Computed values

Calculations on an O atom (bonded to 4 Zn; 3.51 Å from the defect) at interstitial H (charge -1; as a hydroxyl; nearest metals Zn at 2.4 Å, Ga at 2.4 Å, Zn at 2.5 Å, Zn at 2.7 Å and Zn at 2.7 Å) in amorphous GaZnO_x (Ga/Zn = 1/5) with LAK on r²SCAN geometries (remark: such values missed their lab check; a learned potential made the glass; metals trap two of the electrons, and in HSE06 such forms are almost never as stable as charge +1; includes a lasting rearrangement of the glass) yield a ¹⁷O quadrupole coupling constant (C_Q) of -1.80 MHz.

With HSE, we obtain for the Ni adatom on freestanding monolayer 2H-WS2 under 2% biaxial tensile strain a ground-state charge for electron chemical potential at midgap of 0.00 e, a maximum stable charge state of 1 e and a smallest stable q (signed) of 0.00 e.

Calculations on Ga at the Σ9 (114)[1-10] symmetric tilt grain boundary in bcc Mo (substituting for Mo 3.6 Å from the boundary plane, one solute atom per 0.84 nm²) with r²SCAN (remark: this method missed its lab check) yield a segregation energy relative to a substitutional site in bulk Mo (negative = favorable segregation) of 0.08 eV.

With HISS, we obtain for V_O defect in the interface region of a-Al2O3 on a-SiO2 (5.2 Å into the amorphous Al2O3 from interface 1, total charge 0, reaction: among the atoms of the O vacancy + H2, a step that breaks Al-O, Al-H, Al-H, Al-O, Al-H and Al-O and forms Al-O, Al-O, Al-O and Al-H) (remark: one path at one site in one model; a more direct path may be much lower; not checked against measurements) a transition-state energy, ETS, with the bare neutral site and H2 in the gas phase as the energy zero of -0.89 eV.